Calculated properties

Formula & Space group & Case & Method & Computed band gap [eV] \\
\hline
ordered NbMnRuAl$_{0.25}$Ga$_{0.75}$ & P$\bar{4}$3m, #215 & - & DFT-PBEsol & 0.00 \\
Hf$_3$Ru$_2$Pd & P4/mmm, #123 & (110)-oriented surface, t$_{film}$ = 9.0 Å & hybrid DFT (HSE06) & 0.00 \\
Pt2Te & P63/mmc & (0001) surface, 17.4 Å film & hybrid DFT (HSE06) & 0.00 \\
YFe4Ge2 & P42/mnm & (100) surface, 7.1 Å film & hybrid DFT (HSE06) & 0.00 \\
CaPtGe & P2$_1$/c, #14 & (001)-oriented surface, t$_{film}$ = 3.5 Å & HISS & 0.00 \\
eta-AuSn$_4$ & Ccce, #68 & - & r²SCAN+rVV10+SOC & 0.00 \\
Ti3Mo2 & - & (0001) film, about 9 Å thick ({111} on the underlying cubic axes), with Mn for the outermost Ti & MS0 & 0.00 \\
Pb$_4$Cd$_3$S$_3$Se$_4$ & Cm, #8 & - & DFT (r2SCAN) & 0.81 \\